Task: estimate the r2SCAN+rVV10 result for clean monoclinic HfO<sub>2</sub>(001) substrate after O<sub>2</sub> adsorption (adsorbed without dissociation, 0.95/nm²) (remark: the surface is metastable, as it has a lower form).
Answer: minimum O-Hf distance between adsorbate O and surface Hf 2.15 angstrom, min d(O–O) (adsorbate–substrate) 1.46 angstrom and largest adsorption-induced change in O-O bond length 0.225 angstrom